Simulation summary

Calculations on TiTaPtAl$_{5}$ intermetallic (P4/mmm) with DFT-r2SCAN yield a density of states within about 0.2 eV of the Fermi energy of 0.674 states/eV per atom. With rev-vdW-DF2, we obtain for TiRuIrAl (F-43m) a G$_{H}$ of 139.1 GPa, a Hill-averaged Young's modulus of 348.4 GPa, an elastic constant C$_{11}$ of 424.8 GPa, an elastic constant C$_{12}$ of 139.1 GPa and an elastic constant C$_{44}$ of 136.7 GPa. Calculations on BIn$_{4}$Sb$_{5}$ (Imm2) with PET-OMAD-S (machine-learned potential) yield a volume per atom of 30.5 Å^3/atom. With DFT-r2SCAN, we obtain for the tin carbide Sn$_{4}$C$_{5}$ (I4/m) a density of states within about 0.2 eV of the Fermi energy of 0.627 states/eV per atom. Calculations on Zr$_{3}$Mg$_{2}$ intermetallic (R-3m) (at the lattice parameters of Ti$_{3}$Mg$_{2}$) with TM yield a density of states within about 0.2 eV of the Fermi energy of 1.084 states/eV per atom. With DFT-PBEsol, we obtain for the magnesium zinc cadmium oxide MgZnCdO$_{3}$ (P1) a bulk modulus B of 121 GPa. Calculations on Ca2LaNbO6 (I4/m) with MACE-MPA-0 (machine-learned potential) yield a volume per atom of 14.9 Å^3/atom. With SevenNet-l3i5 (machine-learned potential), we obtain for In$_{5}$Sn intermetallic (C2/m) (remark: without LO-TO splitting) an ω$_{max}$(Γ) of 80 cm⁻¹. With SevenNet-l3i5 (machine-learned potential), we obtain for the lanthanum yttrium copper oxide LaYCu$_{2}$O$_{4}$ (P-3m1) (1:1 superlattice) a volume per atom of 17.1 Å^3/atom. Calculations on the strontium bismuth chloride Sr$_{2}$BiCl (R-3m) with AM05 yield an elastic-constant Debye temperature T$_{D}$ of 164.9 K. Calculations on SSeSi (P2/m) with r2SCAN+D3(BJ) yield a volume per atom of 19.9 Å^3/atom. Calculations on ordered Hf$_{0.75}$Zr$_{0.25}$N (Pmmm) with DFT-HSE06 yield a density of states within about 0.2 eV of the Fermi energy of 0.252 states/eV per atom. Calculations on LaAg3Ga (I4mm) with DFT-PBEsol yield a bulk modulus B of 82 GPa. With r2SCAN+rVV10, we obtain for BN (Fmm2) (+2% (010) biaxial strain) a first-shell B bond distance (max.) of 1.473 Å and a strain along the (010) plane normal of 0.205 %. With M05-2X, we obtain for GaAlPSb (I212121) a calculated energy gap of 2.94 eV. Calculations on TaNi$_{2}$In intermetallic (Fm-3m) with DFT-r2SCAN yield a volumetric mass density of 11.94 g/cm3, a mean nearest-neighbour distance of 2.652 Å, a unit cell dimension a of 6.125 Å and a Ta-site bond length averaged over the 8 nearest neighbours of 2.652 Å.